HSE06 run on baddeleyite (ZrO2), La-Y pair (La_{Zr}–Y_{Zr}), charge -1, spin 1/2, about C1 symmetry, nucleus: Zr with 7 O at 2.04 to 2.34 Å, 4.02 Å from the atom with the most spin (remark: this charge is never the stable one; the isotropic part is numerically unsure by about 3 MHz; the isotropic part lacks core polarization) finished: isotropic ⁹¹Zr hyperfine coupling a = -8.44 MHz
PBEsol on HSE06 geometries run on ordered Hf0.5Zr0.5O2 [Pc], La-H pair (La_{Hf}–H_{i}), polar orthorhombic phase, Hf and Zr in alternate (001) planes, charge -1, spin 1/2, about C1 symmetry, nucleus: Zr with 7 O at 2.07 to 2.30 Å, with the most spin (remark: hardly checked against measurements for such a metal; this charge is never the stable one; much of the isotropic part may be the PAW potential's error; the isotropic part is numerically unsure by about 3 MHz; the orbital term is left out, and may be large; the isotropic part lacks core polarization) finished: isotropic ⁹¹Zr hyperfine coupling a = 13.5 MHz